Simulation summary

r²SCAN gives Ca migration by the interstitial mechanism in YF3 (Pnma) (orthorhombic, charge +2) a migration barrier (along [0 1 0]) of 0.88 eV and a upper bound on the migration barrier (in all three dimensions) of 1.85 eV.
RPA+ on HSE06's orbitals predicts that V_Zn-mediated Li_Zn diffusion in wurtzite zinc monoxide (charge state -3) (remark: The guest and the vacancy have formal charges of one sign, so they may repel, and be kept together only by the definition; this method missed its lab check) has a migration barrier (within the (0 0 1) plane) of 1.10 eV.
r2SCAN on a learned potential's paths gives gold vacancy migration in fcc gold (path: the easiest) a migration barrier of 0.53 eV.
r²SCAN predicts that arsenic hopping between interstitial positions in monoclinic zirconium(IV) oxide (charge state -1) (remark: this method missed its lab check) has a migration barrier (within the (1 0 0) plane) of 1.74 eV.
HSE06 predicts that V_Ga-mediated Al_Ga diffusion in wurtzite gallium mononitride (charge state -3) (remark: this method missed its lab check) has a migration barrier (within the (0 0 1) plane) of 2.28 eV.
r2SCAN+rVV10 on a learned potential's paths predicts that aluminum vacancy migration in ordered Ga₀.₅Al₀.₅Sb (I4̄2d) (ion charge: 3, path: the easiest) has a migration barrier of 1.75 eV.
r²SCAN predicts that lithium hopping between interstitial positions in hexagonal lanthanum sesquioxide (charge state +1) (remark: The lowest form's or the saddle's largest moves, in the smaller cell and then in HSE06, add up to over 0.8 Å, so HSE06's value is less sure; this method missed its lab check) has a migration barrier (within the (0 0 1) plane) of 0.35 eV.
r²SCAN gives V_Pt-mediated Mn_Pt diffusion in fcc platinum (remark: In r2SCAN the guest polarises the host, so that the supercell has 16 Bohr magnetons at the lowest form, and 8 at the saddle) a migration barrier (in all three dimensions) of 1.24 eV, a top of the highest hop in which the guest moves of 0.96 eV, an activation energy of diffusion of 1.85 eV, a vacancy formation energy of 0.58 eV and a solute-vacancy binding energy (positive if they attract) of -0.02 eV.